| formula | case | theory | remark | result |
|---|---|---|---|---|
| chlorine-passivated germanium (110) surface | reaction H(g) + Cl* → HCl(g) (abstraction by a radical) at a surface Ge atom, 1.36 nm² slab cell | HSE06-D3(BJ)//r²SCAN+rVV10 with a CCSD(T) cluster correction | r2SCAN+rVV10 missed its lab check on barriers; includes the strain of a crowded layer | activation energy from the adsorbed state 0.16 eV; E_TS − E(separated reactants) 0.19 eV |
| Mo(CO)6(g) + 3 O2(g) → Mo(s) + 6 CO2(g) | - | ωB97M-V with measured sublimation enthalpies | this method missed its lab check | ΔH_r at 298 K -15.16 eV |
| gaseous HONO | name: nitrous acid | ωB97M-V//ωB97X-D3(BJ) | - | O 2p character of the orbital vacated on vertical ionization 70 %; N 2p character of the orbital vacated on vertical ionization 15 %; N 2s character of the orbital vacated on vertical ionization 10 %; rms radius of the hole orbital for vertical ionization 1.2 Å |
| interstitial H in amorphous In-Zn oxide (In:Zn = 2:1) | 168-atom sample no. 1 | HSE06 (relaxed in HSE06) | a learned potential made the glass; the activation energy is too high, to judge by measurements; the highest saddle's energy is only estimated | long-range diffusion barrier relative to the most stable site, q = +1 1.29 eV |